Compound & System & Method & Remark & Result \\
\hline
methylated amorphous SiO2 (a model of SiOCH), with 2.8 Si-CH3 and 1.4 OH per nm², carrying the product of O-H* + CoCp(CO)2 → O-Co(CO)2* + CpH & reaction Co(CO)2* + H2 → Co(CO)(H2)* + CO (with the co-reactant's H-H bond parted), 1.45 nm² surface unit cell & rev-vdW-DF2//r2SCAN+rVV10 & not checked against measurements; a structure isn't fully relaxed; one patch of a glass that a learned potential made; the slab may have a lower form & ΔE, separated reactants → separated products 1.27 eV \\
bare Mo(110) surface & reaction C8H20NSi* → CH2* + C7H18NSi* at a full inhibitor layer of butyl(dimethylamino)dimethylsilane (bound by SiMe2(nBu)(NMe2) → SiC8H20N* + ½ H2; 2.0 per nm²), 1.54 nm² surface unit cell & rev-vdW-DF2//r2SCAN+rVV10 & r2SCAN+rVV10 missed its lab check on layers' densities and losses; the products may lie far above their lowest places & ΔE_rxn (adsorbed products) -0.22 eV \\
bare Ru(0001) surface & reaction Ir(acac)3 → C15H20IrO6* + H* (by C-H scission; Ir(acac)3 = tris(acetylacetonato)iridium), 1.57 nm² surface unit cell & rev-vdW-DF2//r2SCAN+rVV10 & not checked against measurements & ΔE_rxn (separated reactants → adsorbed products, surface annealed) -3.22 eV \\
a-Ta2O5 with a surface OH coverage of 4.7 per nm² & reaction MoCl5 → MoCl4* + Cl* at a full inhibitor layer of butanethiol (bound by BuSH + OH* → C4H9S* + H2O; 3.1 per nm²), less one molecule per cell,, 1.27 nm² surface unit cell & HSE06-D3(BJ)//r2SCAN+rVV10 & not checked against measurements; in the adsorbed product the ligand only bridges to the surface; one patch of a glass that a learned potential made; other bonds change too; the inhibitors move aside, over an unknown barrier; the slab has a lower form & reaction energy from the separated reactants to the adsorbed products -2.37 eV \\
amorphous HfO2 with 6.7 OH per nm² & reaction OctPO3H2 → C8H18O3P* + H* (by O-H scission; OctPO3H2 = octylphosphonic acid), 2.39 nm² cell & rev-vdW-DF2//r2SCAN+rVV10 & not checked against measurements; one patch of a glass that a learned potential made & reaction energy from the separated reactants to the adsorbed products -2.55 eV \\
dimerized Si(100)-(2×1) slab bearing one OH per dimer along one side of the row and one H per dimer along the other & reaction O-[C3H9Si]* + Hf(NMe2)4 → O-Hf(NMe2)3* + [C3H9Si]NMe2 (Hf(NMe2)4 = tetrakis(dimethylamido)hafnium) at a full inhibitor layer of (dimethylamino)trimethylsilane (bound by SiMe3(NMe2) + H* → SiC3H9* + C2H7N; 3.4 per nm²), less one molecule per cell,, 1.18 nm² surface unit cell & rev-vdW-DF2//r2SCAN+rVV10 & not checked against measurements & reaction energy from the separated reactants to the adsorbed products 0.51 eV \\
bare CoSi2(111), ending in a Si-Co-Si trilayer & reaction [C6H5N]H* + Hf(NMe2)4 → [C6H5N]Hf(NMe2)3* + HNMe2 (Hf(NMe2)4 = tetrakis(dimethylamido)hafnium) at a full inhibitor layer of aniline (bound by aniline → C6H6N* + H*; 3.6 per nm²), less one molecule per cell,, 1.10 nm² cell & rev-vdW-DF2//r2SCAN+rVV10 & not checked against measurements & ΔE, separated reactants → separated products 0.21 eV \\
bare W(110) surface & reaction MoOF4 → MoF4* + O* at a full inhibitor layer of aniline (bound by aniline → C6H6N* + ½ H2; 2.7 per nm²), less one molecule per cell,, 1.48 nm² surface unit cell & r2SCAN+rVV10 & not checked against measurements & reaction energy from the separated reactants to the adsorbed products -4.78 eV \\
bare Rh(111) & reaction Ru(EtCp)2 → C14H17Ru* + H* (by C-H scission; Ru(EtCp)2 = bis(ethylcyclopentadienyl)ruthenium), 0.99 nm² cell & r2SCAN+rVV10 & not checked against measurements; r2SCAN+rVV10's magnetism here may be an artefact & ΔE_rxn (separated reactants → adsorbed products, surface annealed) -3.07 eV \\
amorphous Si3N4 surface with 4.3 NH2 nm⁻² and 4.3 NH nm⁻² & reaction C8H18O3P* + H* → C8H18 + HO3P* at a full inhibitor layer of octylphosphonic acid (bound by OctPO3H2 + NH2* → PC8H18O3* + NH3; 4.3 per nm²), 1.16 nm² surface unit cell & rev-vdW-DF2//r2SCAN+rVV10 & r2SCAN+rVV10 missed its lab check on layers' densities and losses; its edge-sharing tetrahedra may be unusually reactive; one patch of a glass that a learned potential made; other bonds change too; the slab has a lower form & ΔE_rxn (adsorbed products) 2.50 eV; reaction energy to the separated products 3.04 eV; byproduct desorption energy, E_des 0.54 eV \\
amorphous Al2O3 with 7.2 OH per nm² & reaction O-H* + MoO2Cl2 → O-MoO2Cl* + HCl at a full inhibitor layer of (dimethylamino)dimethyl(octyl)silane (bound by SiMe2(nOct)(NMe2) + H* → SiC10H23* + C2H7N; 2.7 per nm²), 1.11 nm² cell & rev-vdW-DF2//r2SCAN+rVV10 & not checked against measurements; one patch of a glass that a learned potential made; the slab has a lower form & ΔE, separated reactants → separated products 0.25 eV \\
distorted cubic TaN(100), bare & reaction Hf(NMe2)4 → C8H23HfN4* + H* (by C-H scission, on the surface's metal atoms; Hf(NMe2)4 = tetrakis(dimethylamido)hafnium) at a full inhibitor layer of 3-hexyne (bound by hexyne → C6H9* + ½ H2; 3.2 per nm²), less one molecule per cell,, 1.54 nm² surface unit cell & r2SCAN+rVV10 & not checked against measurements; its electronic state is in doubt; the ideal slab's distortion is peculiar to this cell & reaction energy from the separated reactants to the adsorbed products -0.89 eV \\
Mo native oxide, modeled as a-MoO3 with 4.1 OH/nm² & reaction [C5H5N]* + Ru(tmm)(CO)3 → [C5H5N]Ru(tmm)(CO)2* + CO (Ru(tmm)(CO)3 = tricarbonyl(trimethylenemethane)ruthenium) at a full inhibitor layer of pyridine (bound by pyridine → C5H4N* + H*; 2.0 per nm²), less one molecule per cell,, 1.46 nm² surface unit cell & rev-vdW-DF2//r2SCAN+rVV10 & not checked against measurements; a structure isn't fully relaxed; one patch of a glass that a learned potential made & ΔE, separated reactants → separated products 1.61 eV \\
TiN(111), with a full layer of F in the places of the next N & reaction F* + MoOCl4 → Cl* + MoOFCl3, 0.93 nm² cell & r2SCAN+rVV10 & not checked against measurements; a structure isn't fully relaxed; other bonds change too; the product isn't quite the equation's & ΔE, separated reactants → separated products 2.83 eV \\
clean (110)-oriented NiAl surface & reaction MoOCl4 → MoOCl3* + Cl*, 0.92 nm² surface unit cell & optB88-vdW//r2SCAN+rVV10 & not checked against measurements & reaction energy from the separated reactants to the adsorbed products -3.11 eV \\
OH/H-terminated Si0.5Ge0.5(100) (Si-OH and Ge-H on every dimer, alternating from side to side along the row) & reaction O-H* + Hf(NMe2)4 → O-Hf(NMe2)3* + HNMe2 (Hf(NMe2)4 = tetrakis(dimethylamido)hafnium), 1.22 nm² surface unit cell & optB88-vdW//r2SCAN+rVV10 & not checked against measurements; one random arrangement of the alloy & reaction energy from the separated reactants to the adsorbed products -2.41 eV; ΔE, separated reactants → separated products -1.59 eV; byproduct desorption energy, E_des 0.81 eV \\